[HSE06 on r2SCAN geometries] amorphous InGaZnO4 of low density (5.24 g/cm³), O atom (bonded to 3 In; 3.52 Å from the defect) at an O vacancy holding one H (charge -1; as H on metal; the missing O was bonded to 2 In and 1 Zn; nearest metals In at 1.6 Å, In at 1.8 Å, Zn at 2.2 Å, Zn at 2.6 Å and In at 3.4 Å) (remark: such values missed their lab check; a learned potential made the glass; metals trap two of the electrons, and in HSE06 such forms are almost never as stable as charge +1; the sign means little, as η is near 1): nuclear quadrupole coupling constant C_Q of ¹⁷O = 2.05 MHz